Formula; Space group; Theory; Result
orthorhombic Zn2CdSe3; I2_12_12_1; DFT-HSE06; mean distance from Cd to its 4 nearest neighbours 2.659 Å
orthorhombic ordered BaCaZn0.5Cd0.5S3; Amm2; DFT-r2SCAN; mean distance from Cd to its 4 nearest neighbours 2.519 Å
monoclinic ordered Cd0.75Hg0.25S0.25Se0.5Te0.25; Cm; DFT-r2SCAN; "mean distance from Cd to its 4 nearest neighbours 2.675 Å; mean distance from Hg to its 4 nearest neighbours 2.697 Å"
orthorhombic ordered BaMg0.5Cd0.5Ga3; C222; DFT-r2SCAN; mean distance from Cd to its 4 nearest neighbours 2.748 Å
triclinic ordered Zn0.75Cd0.25S0.25Se0.5Te0.25; P1; DFT-PBEsol; mean distance from Cd to its 4 nearest neighbours 2.634 Å
monoclinic ordered Ca2Zn0.5Cd0.5As2; Cm; DFT-r2SCAN; "mean distance from Cd to its 4 nearest neighbours 2.703 Å; mean distance from Zn to its 4 nearest neighbours 2.599 Å"
orthorhombic Cd3Hg3Se2Te4; C222; DFT-r2SCAN; mean distance from Cd to its 4 nearest neighbours 2.779 Å
monoclinic ordered Mg0.25Cd0.25Hg0.25Zn0.25Te; Pm; DFT-HSE06; "mean distance from Cd to its 4 nearest neighbours 2.833 Å; mean distance from Hg to its 4 nearest neighbours 2.834 Å"
monoclinic ZnCdHgSe2Te; Cm; DFT-r2SCAN; "mean distance from Cd to its 4 nearest neighbours 2.709 Å; mean distance from Zn to its 4 nearest neighbours 2.533 Å"
Cd3ZnTe4; Cm; DFT-HSE06; mean distance from Cd to its 4 nearest neighbours 2.830 Å
monoclinic BeMg2CdTe4; Cm; DFT-r2SCAN; "mean distance from Cd to its 4 nearest neighbours 2.810 Å; mean distance from Mg to its 4 nearest neighbours 2.790 Å"
orthorhombic Sr2Mg2CdAgSn4; C222; DFT-PBEsol; mean distance from Cd to its 4 nearest neighbours 2.897 Å
monoclinic ordered Mg0.5Cd0.25Zn0.25Te; Cm; DFT-HSE06; "mean distance from Cd to its 4 nearest neighbours 2.824 Å; mean distance from Mg to its 4 nearest neighbours 2.792 Å"
monoclinic ordered Cd0.2Hg0.6Zn0.2S0.2Te0.8; Cm; DFT-r2SCAN; "mean distance from Cd to its 4 nearest neighbours 2.725 Å; mean distance from Hg to its 4 nearest neighbours 2.809 Å"
Cs2Rb2MgCd3P4; Fmm2; DFT-r2SCAN; mean distance from Cd to its 4 nearest neighbours 2.724 Å
monoclinic ordered Cd0.4Hg0.4Zn0.2S0.2Te0.8; Cm; DFT-r2SCAN; "mean distance from Cd to its 4 nearest neighbours 2.791 Å; mean distance from Hg to its 4 nearest neighbours 2.786 Å"
monoclinic ordered Cd0.25Hg0.75S0.25Se0.25Te0.5; Cm; DFT-r2SCAN; "mean distance from Cd to its 4 nearest neighbours 2.723 Å; mean distance from Hg to its 4 nearest neighbours 2.740 Å"
monoclinic Mg5CdSe6; Cm; DFT-HSE06; "mean distance from Cd to its 4 nearest neighbours 2.656 Å; mean distance from Mg to its 4 nearest neighbours 2.579 Å"
monoclinic ordered Zn0.25Cd0.5Hg0.25S0.75Se0.25; Pm; DFT-HSE06; "mean distance from Cd to its 4 nearest neighbours 2.563 Å; mean distance from Zn to its 4 nearest neighbours 2.430 Å"
triclinic Mg2ZnCd3O6; P1; DFT-r2SCAN; mean distance from Cd to its 4 nearest neighbours 2.192 Å
monoclinic Zn4Cd2Te5Se; Cm; DFT-HSE06; "mean distance from Cd to its 4 nearest neighbours 2.774 Å; mean distance from Zn to its 4 nearest neighbours 2.654 Å"
Mg2ZnCd2S5; Imm2; DFT-r2SCAN; mean distance from Cd to its 4 nearest neighbours 2.540 Å
monoclinic ordered Mg0.5Cd0.5S0.75Se0.25; Cm; DFT-r2SCAN; "mean distance from Cd to its 4 nearest neighbours 2.562 Å; mean distance from Mg to its 4 nearest neighbours 2.496 Å"
monoclinic BeCd2Te3; Cc; DFT-PBEsol; mean distance from Cd to its 4 nearest neighbours 2.802 Å
monoclinic Zn2CdAl3Bi3Te3; Cm; DFT-r2SCAN; "mean distance from Cd to its 4 nearest neighbours 2.860 Å; mean distance from Zn to its 4 nearest neighbours 2.695 Å"